Co on Hf's site in HfZrO4 in Pc (polar orthorhombic phase, Hf and Zr in alternate (001) planes, charge +1, spin 1, about C1 symmetry, nucleus: O with 1 Co at 1.94 Å, 1 Hf at 2.07 Å and 1 Zr at 2.20 Å, 1.94 Å from the atom with the most spin) was studied in HSE (remark: a lower, rearranged state exists; the ground state is unsure), where its isotropic hyperfine parameter a for ¹⁷O equals -8.14 MHz, its ¹⁷O dipolar hyperfine coupling T (A∥ = a<sub>iso</sub> + 2T) equals -7.67 MHz, its electric quadrupole interaction constant eQV_zz/h of O-17 equals -6.54 MHz, its asymmetry parameter η equals 0.31, its N↑ − N↓ in the atom's Voronoi cell equals 0.024 electrons and its s-projected spin magnetization within the atom's PAW sphere equals 0.002 electrons.

Cu<sub>i</sub>-Ga<sub>Al</sub> in alpha-aluminium oxide in R-3c (charge 0, spin 1/2, about C3 symmetry, nucleus: O with 3 Al at 1.80 to 1.90 Å and 1 Cu at 2.16 Å, 2.31 Å from the atom with the most spin, mean of 3 alike) was studied in r2SCAN on HSE06 geometries (remark: this charge is never the stable one; in a test radical the isotropic part was over 25% off the all-electron value), where its isotropic hyperfine parameter a for ¹⁷O equals -146 MHz and its ¹⁷O dipolar hyperfine coupling T (A∥ = a<sub>iso</sub> + 2T) equals -17.7 MHz.

The point defect Ni<sub>Zr</sub> in monoclinic zirconium oxide in P2<sub>1</sub>/c (charge -2, spin 1, about C1 symmetry, nucleus: O with 3 Zr at 2.11 to 2.22 Å and 1 Ni at 2.31 Å, 2.31 Å from the atom with the most spin) was studied in r2SCAN on HSE06 geometries (remark: in a test radical the isotropic part was over 25% off the all-electron value), where its isotropic hyperfine parameter a for ¹⁷O equals -12.1 MHz and its ¹⁷O dipolar hyperfine coupling T (A∥ = a<sub>iso</sub> + 2T) equals -2.74 MHz.

Cu<sub>i</sub>-Sr<sub>Hf</sub> in baddeleyite-type hafnium dioxide (charge 0, spin 1/2, about C1 symmetry, nucleus: O with 1 Cu at 1.91 Å, 2 Hf at 2.04 to 2.14 Å and 1 Sr at 2.36 Å, 1.91 Å from the atom with the most spin) was studied in r2SCAN on HSE06 geometries (remark: in a test radical the isotropic part was over 25% off the all-electron value), where its isotropic hyperfine parameter a for ¹⁷O equals -43.1 MHz and its ¹⁷O dipolar hyperfine coupling T (A∥ = a<sub>iso</sub> + 2T) equals -18.0 MHz.

N<sub>O</sub>-Al<sub>Si</sub> in hafnon (hafnium orthosilicate) (charge +3, spin 1/2, about C1 symmetry, nucleus: O with 1 Si at 1.63 Å and 2 Hf at 2.14 to 2.22 Å, 3.14 Å from the atom with the most spin) was studied in DD-PBE0 on HSE06 geometries, where its isotropic hyperfine parameter a for ¹⁷O equals -1.35 MHz, its ¹⁷O dipolar hyperfine coupling T (A∥ = a<sub>iso</sub> + 2T) equals -0.99 MHz, its electric quadrupole interaction constant eQV_zz/h of O-17 equals -2.44 MHz and its N↑ − N↓ in the atom's Voronoi cell equals 0.005 electrons.

Ti<sub>Mg</sub>-B<sub>Mg</sub> in MgO (magnesia) (charge 0, spin 3/2, about C1 symmetry, nucleus: O with 1 B at 1.54 Å and 5 Mg at 2.08 to 2.37 Å, 3.49 Å from the atom with the most spin) was studied in PBEsol on HSE06 geometries (remark: a state with opposed spins is lower; the ground state is unsure), where its isotropic hyperfine parameter a for ¹⁷O equals -25.4 MHz, its ¹⁷O dipolar hyperfine coupling T (A∥ = a<sub>iso</sub> + 2T) equals -1.59 MHz, its electric quadrupole interaction constant eQV_zz/h of O-17 equals -4.24 MHz and its N↑ − N↓ in the atom's Voronoi cell equals 0.042 electrons.

H<sub>i</sub>-H<sub>i</sub> in cubic yttrium(III) oxide in Ia-3 (charge +1, spin 1/2, about C1 symmetry, nucleus: O with 4 Y at 2.21 to 2.33 Å, 2.55 Å from the atom with the most spin) was studied in PBEsol on HSE06 geometries (remark: this charge is never the stable one), where its isotropic hyperfine parameter a for ¹⁷O equals -8.49 MHz, its ¹⁷O dipolar hyperfine coupling T (A∥ = a<sub>iso</sub> + 2T) equals -9.26 MHz, its electric quadrupole interaction constant eQV_zz/h of O-17 equals -0.79 MHz and its N↑ − N↓ in the atom's Voronoi cell equals 0.058 electrons.

The point defect Sr<sub>Ga</sub> in beta-gallia (charge +1, spin 1, on the Ga site with 6 O at a mean 2.00 Å, about Cs symmetry, nucleus: O with 2 Ga at 1.89 to 2.07 Å and 1 Sr at 2.39 Å, with the most spin, mean of 2 alike) was studied in r2SCAN on HSE06 geometries (remark: a lower, rearranged state exists; in a test radical the isotropic part was over 25% off the all-electron value), where its isotropic hyperfine parameter a for ¹⁷O equals -54.8 MHz and its ¹⁷O dipolar hyperfine coupling T (A∥ = a<sub>iso</sub> + 2T) equals -43.6 MHz.

Within PBEsol on HSE06 geometries, Ge on La's site next to a vacancy of La in hexagonal La2O3 in P-3m1 (charge -1, spin 1/2, about C1 symmetry, nucleus: O with 4 La at 2.37 to 2.48 Å, 2.78 Å from the atom with the most spin) (remark: this charge is never the stable one) is found to have an isotropic hyperfine parameter a for ¹⁷O of -6.70 MHz, a ¹⁷O dipolar hyperfine coupling T (A∥ = a<sub>iso</sub> + 2T) of -16.2 MHz, an electric quadrupole interaction constant eQV_zz/h of O-17 of -1.97 MHz and a N↑ − N↓ in the atom's Voronoi cell of 0.105 electrons.

Within DD-PBE0 on HSE06 geometries, the point defect Fe<sub>Ge</sub> in tetragonal germanium oxide (charge +1, spin 3/2, about D2h symmetry, nucleus: O with 3 Ge at 1.88 to 1.91 Å, 3.92 Å from the atom with the most spin, mean of 8 alike) is found to have an isotropic hyperfine parameter a for ¹⁷O of -0.30 MHz, a ¹⁷O dipolar hyperfine coupling T (A∥ = a<sub>iso</sub> + 2T) of -0.30 MHz, an electric quadrupole interaction constant eQV_zz/h of O-17 of 8.01 MHz and a N↑ − N↓ in the atom's Voronoi cell of 0.002 electrons.

Within r2SCAN on HSE06 geometries, the point defect Co<sub>Ti</sub> in anatase titania (charge -1, spin 2, about Cs symmetry, nucleus: O with 2 Ti at 1.87 to 1.94 Å and 1 Co at 2.02 Å, 2.02 Å from the atom with the most spin) (remark: in a test radical the isotropic part was over 25% off the all-electron value) is found to have an isotropic hyperfine parameter a for ¹⁷O of -17.5 MHz and a ¹⁷O dipolar hyperfine coupling T (A∥ = a<sub>iso</sub> + 2T) of -3.17 MHz.

The point defect N<sub>O</sub> in bixbyite indium sesquioxide (charge +2, spin 1/2, about C1 symmetry, nucleus: O with 4 In at 2.09 to 2.29 Å, 3.23 Å from the atom with the most spin) was studied in r2SCAN on HSE06 geometries (remark: in a test radical the isotropic part was over 25% off the all-electron value), where its isotropic hyperfine parameter a for ¹⁷O equals -7.89 MHz and its ¹⁷O dipolar hyperfine coupling T (A∥ = a<sub>iso</sub> + 2T) equals -4.97 MHz.

The point defect Hg<sub>Sn</sub> in rutile stannic oxide (charge +1, spin 1/2, about C2h symmetry, nucleus: O with 2 Sn at 2.03 to 2.04 Å and 1 Hg at 2.21 Å, with the most spin, mean of 2 alike) was studied in HSE, where its isotropic hyperfine parameter a for ¹⁷O equals -58.4 MHz, its ¹⁷O dipolar hyperfine coupling T (A∥ = a<sub>iso</sub> + 2T) equals -49.7 MHz, its electric quadrupole interaction constant eQV_zz/h of O-17 equals 8.90 MHz, its asymmetry parameter η equals 0.48, its N↑ − N↓ in the atom's Voronoi cell equals 0.304 electrons and its s-projected spin magnetization within the atom's PAW sphere equals 0.009 electrons.

Zr<sub>Si</sub>-S<sub>O</sub> in quartz (silicon dioxide) in P3<sub>2</sub>21 (charge -1, spin 1/2, about C1 symmetry, nucleus: O with 2 Si at 1.60 to 1.63 Å, 3.64 Å from the atom with the most spin) was studied in PBEsol on HSE06 geometries, where its isotropic hyperfine parameter a for ¹⁷O equals -41.4 MHz, its ¹⁷O dipolar hyperfine coupling T (A∥ = a<sub>iso</sub> + 2T) equals -1.21 MHz, its electric quadrupole interaction constant eQV_zz/h of O-17 equals -4.91 MHz and its N↑ − N↓ in the atom's Voronoi cell equals 0.043 electrons.

Sc<sub>Ti</sub>-Na<sub>Sr</sub> in antiferrodistortive strontium titanium oxide (charge -1, spin 1/2, about C1 symmetry, nucleus: O with 2 Ti at 2.05 to 2.07 Å, 1 Na at 2.74 Å and 2 Sr at 2.74 to 2.81 Å, with the most spin) was studied in HSE (remark: this charge is never the stable one; some of the distortion may be the host's own), where its isotropic hyperfine parameter a for ¹⁷O equals -42.4 MHz, its ¹⁷O dipolar hyperfine coupling T (A∥ = a<sub>iso</sub> + 2T) equals -109 MHz, its electric quadrupole interaction constant eQV_zz/h of O-17 equals -12.5 MHz, its asymmetry parameter η equals 0.23, its N↑ − N↓ in the atom's Voronoi cell equals 0.722 electrons and its s-projected spin magnetization within the atom's PAW sphere equals 0.011 electrons.